Computed values

According to HISS, a threefold-coordinated Si atom bonded to two Ge and one Si close to the interface between a HfO<sub>2</sub>/SiO<sub>2</sub> bilayer and Si<sub>0.75</sub>Ge<sub>0.25</sub>(001) epitaxially strained to Si (0.6 Å into the Si0.75Ge0.25 from interface 4, the lower (001) face of Si0.75Ge0.25 against SiO2, total charge +1, reaction: Si-H + H in a bond of the channel → bare Si + H2) (remark: one path at one site in one model; an end point may not be fully relaxed; the same calculation in HSE06 missed its lab check) has a relative IS energy (reference: neutral dangling bond alone + H<sub>2</sub> gas + hole at E<sub>v</sub> of Si<sub>0.75</sub>Ge<sub>0.25</sub>) of -0.23 eV and a relative TS energy (reference: neutral dangling bond alone + H<sub>2</sub> gas + hole at E<sub>v</sub> of Si<sub>0.75</sub>Ge<sub>0.25</sub>) of 0.66 eV.
According to HSE06, a Si dangling bond bonded to two Si atoms and one O atom near the SiO<sub>2</sub>/strained Si<sub>0.75</sub>Ge<sub>0.25</sub>(001) interface, Si<sub>0.75</sub>Ge<sub>0.25</sub> at the in-plane lattice constant of Si (0.7 Å into the Si0.75Ge0.25 from interface 2, total charge +1, reaction: Si-H + H in a bond of the channel → bare Si + H2) (remark: one path at one site in one model; the H2 is bound to the site; this method missed its lab check) has a relative IS energy (reference: neutral dangling bond alone + H<sub>2</sub> gas + hole at E<sub>v</sub> of Si<sub>0.75</sub>Ge<sub>0.25</sub>) of -0.23 eV, a relative TS energy (reference: neutral dangling bond alone + H<sub>2</sub> gas + hole at E<sub>v</sub> of Si<sub>0.75</sub>Ge<sub>0.25</sub>) of 0.88 eV and a FS energy vs. bare neutral DB, H<sub>2</sub>(g) and a hole at the Si<sub>0.75</sub>Ge<sub>0.25</sub> VB edge of 0.14 eV.